Simulation summary

| Formula | Space group | Functional | Elastic shear modulus [GPa] | Elastic modulus (E) [GPa] |
|---|---|---|---|---|
| CaAg2O4 | I41/a | r²SCAN | 49 | 129 |
| Y2Be2MnSi2O10 | P21/c | r2SCAN+U | 91 | 228 |
| MnFe3AuN4 | R3m | r²SCAN | 51 | 137 |
| SnGe6As | P-3m1 | r2SCAN+rVV10 | 41 | 100 |
| ordered Ta3Se0.5S0.5 | P4mm | r2SCAN+D4 | 55 | 137 |
| FeCoAl2 | I4/mmm | r²SCAN | 111 | 269 |
| Ca2NiAlO5 | Ima2 | r²SCAN | 67 | 174 |
| ordered Ba0.75Ca0.25Al2O4 | P-31m | r²SCAN | 53 | 135 |
| Pd2Be | I4/mmm | r²SCAN | 70 | 187 |
| Na2SO3 (disodium sulfite) | P-3 | r²SCAN | 23 | 60 |
| Sc7O3N4 | R-3m | r²SCAN | 148 | 356 |
| Au3GaAl8 | R3m | r²SCAN | 40 | 107 |
| CuGeO3 (copper metagermanate) | P21/m | r2SCAN+U+rVV10 | 40 | 104 |
| TaFeSi2 | Pbam | r²SCAN | 134 | 327 |
| AsSeF | P21/c | r2SCAN+rVV10 | 12 | 29 |
| Mg6Cr2RhV9O24 | P-1 | r2SCAN+U | 67 | 180 |
| Sc6GeTe5 | C2/m | r2SCAN+rVV10 | 39 | 99 |
| Sc15VRu8OsPt7 | R3m | PBEsol | 68 | 180 |
| Zr8RuRh3Cu4Sn8 | P-4 | r²SCAN | 58 | 151 |
| CdIn2SnP4 | I-42m | r2SCAN+rVV10 | 32 | 84 |
| double perovskite Ba2NiMoO6 | Fm-3m | r2SCAN+U | 77 | 195 |
| RaHf2N3 | P-3m1 | r²SCAN | 113 | 275 |
| TlAl2N2 | P3m1 | r²SCAN | 34 | 89 |
| NiRhSnTe | P21/m | r²SCAN | 50 | 133 |